Computed values

* α-quartz SiO2 [P3221], interstitial Cu, net spin 0 μB at charge +1 and 1 μB at charge 0: HISS (remark: one charge is never the lowest (negative U); one vibration describes it poorly; from an extrapolated curve; such values missed their lab check) Huang Rhys factor (charge 0, from the geometry of charge +1) 79
* monoclinic HfO$_2$, Hf-site Si, net spin moment: 0 μB for charge 0, 1 μB for charge -1, metastable defect configuration for charge 0: HISS (remark: one vibration describes it poorly; such values missed their lab check) Huang Rhys factor (charge 0, from the geometry of charge -1) 49, effective phonon energy (charge 0, along the 0/-1 configuration coordinate) 43 meV, effective phonon energy (charge -1, along the 0/-1 configuration coordinate) 31 meV
* β-Si$_3$N$_4$, H–B complex ($\mathrm{H_{i}}$–$\mathrm{B_{Si}}$), net spin moment: 0 μB for charge 0, 1 μB for charge -1, metastable defect configuration for charge 0: r2SCAN (remark: a lower electronic state was found; one charge is never the lowest (negative U); one vibration describes it poorly; such values missed their lab check) Huang Rhys factor (charge 0, from the geometry of charge -1) 15, effective phonon energy (charge 0, along the 0/-1 configuration coordinate) 305 meV, effective phonon energy (charge -1, along the 0/-1 configuration coordinate) 62 meV